Computed values

NaCl-type strontia
functional: r²SCAN
hole mass (harmonic mean over directions): 0.876 m_e

Ca4NSbTe [Cmcm]
functional: r²SCAN
hole mass (harmonic mean over directions): 0.311 m_e

hexagonal InGaO₃, [0001], [112̄0] shear strain component = +2.25%
functional: r²SCAN
mean distance to the nearest neighbour: 1.985 Å
shortest distance from Ga to its first shell of neighbours: 1.917 Å
longest distance from Ga to its first shell of neighbours: 1.958 Å

Cl2 Mg3 Te2 [I2₁3]
functional: PBEsol
lowest optical phonon at the zone centre (negative if imaginary): 53.32 cm⁻¹
mean electronic relative permittivity: 5.539
long-wavelength refractive index (mean over directions): 2.353
birefringence (extraordinary less ordinary index): 0.000

Fe2As2O7 [C2/m], on the lattice of Fe2P2O7
functional: HSE06
magnetic moment: 0.7 μB/atom

cubic titanium(IV) sulfide [Fd3̄m], [110], [001] shear strain component = +4.5%
functional: r²SCAN
energy relative to the unstrained cell: 5.214 meV/atom
shear stress: 1.922 GPa

Ge8SiC [Imm2], -2.4% biaxial strain in the (001) plane
functional: PET-OMAD-S (machine-learned potential)
energy relative to the unstrained cell: 10.18 meV/atom
mean in-plane stress, positive in tension: -3.510 GPa

Fe2 Mn1 Pt1 [I4/mmm]
functional: MACE-MPA-0 (machine-learned potential)
remark: not the ground state; doubtful: it relaxed to a cell whose proportions differ from the given one's by over 8%
bulk modulus: 148 GPa

zinc metagermanate [R3̄], same cell size and shape as ZnSnO₃
functional: PBEsol
calculated band gap: 1.1 eV

Al2 Cu1 Pd1 [P4/mmm]
functional: PET-OMAD-S (machine-learned potential)
remark: without LO-TO splitting
highest zone-center phonon: 310 cm-1

Pt2 Si2 Zn1 [C2/m]
functional: SOGGA11
density of states within about 0.2 eV of the Fermi level: 0.292 states/eV per atom

Ga2 In1 N3 [Imm2]
functional: TASK
calculated smallest direct gap: 1.600 eV